First-principles data

With GGA-PBEsol, we obtain for hexagonal Al$_3$Ti$_2$C$_4$ (P6$_3$/mmc) a heat of formation of -0.43 eV/atom.